Within TPSS, GeIn4STe6 (space group P-3m1) is found to have a density of states within about 0.4 eV of the Fermi level of 0.319 states/eV per atom.

Mn3P (space group I-4, no. 82) (under uniaxial strain of -0.8% in the [001] direction) was studied in r²SCAN, where its density of states within about 0.4 eV of the Fermi level equals 0.578 states/eV per atom, its spin polarisation near the Fermi level equals -18.82 % and its largest spin moment on one atom equals 3.416 μB.

Within optB88-vdW, In5Te6 (space group C2/m, no. 12) is found to have a density of states within about 0.4 eV of the Fermi level of 0.306 states/eV per atom.

Within r2SCAN+rVV10, PtTe2O6F2 (space group P-3) is found to have a density of states within about 0.4 eV of the Fermi level of 0.414 states/eV per atom.

AlB2-type B2W was studied in PBEsol, where its density of states within about 0.4 eV of the Fermi level equals 0.437 states/eV per atom.

Within r²SCAN, pyrochlore Bi2Ir2O7 (under uniaxial strain of +1.6% in the [111] direction) is found to have a density of states within about 0.4 eV of the Fermi level of 0.337 states/eV per atom, an energy relative to the unstrained cell of 2.196 meV/atom and a uniaxial stress, positive in tension of 3.738 GPa.

Within GAM, La4SbS7 (space group P-4m2) is found to have a density of states within about 0.4 eV of the Fermi level of 0.256 states/eV per atom.

Within r²SCAN, Mo2S8TaW (space group P3m1, no. 156) is found to have a density of states within about 0.4 eV of the Fermi level of 0.177 states/eV per atom.